Computed values

ScAl2 [#227], free-standing (100) slab, 1.07 nm thick,, 11 atomic layers, both faces Al-terminated, 300 K, current along the less conductive in-plane <110> axis | RPBE on rescaled r²SCAN geometries (remark: not checked against measurements) | Sharvin conductance per unit width: 5.09 G₀/nm | G_ballistic/A: 0.364 ×10¹⁵ S/m² | ballistic conductance per unit area relative to bulk: 0.683 | bulk-normalized conductivity (CRTA, same τ as bulk): 0.419
molybdenum monophosphide (MoP) [#187], free-standing (0001) slab, 3.02 nm thick,, 19 atomic layers, both faces Mo-terminated, with 5.5 H atoms/nm² adsorbed in an ordered layer on the top face, 300 K, current along [1-100] | r2SCAN (remark: not checked against measurements) | ballistic conductance per unit width at E − E_F = -0.2 eV: 21.9 G₀/nm | ballistic conductance per unit width at E − E_F = -0.1 eV: 21.8 G₀/nm | ballistic conductance per unit width at E − E_F = +0.1 eV: 21.0 G₀/nm | ballistic conductance per unit width at E − E_F = +0.2 eV: 20.7 G₀/nm